4H-SiC in P6_3mc, Ru_{Si} center, 4H phase, net charge +1, total spin 1/2, h site of the Si sublattice, approximate point group C1 | PBEsol on HSE06 geometries (remark: sensitive to the k-mesh) | total net spin on carbon atoms: 0.27 electrons | total net spin on ruthenium atoms: 0.56 electrons | total net spin on silicon atoms: 0.17 electrons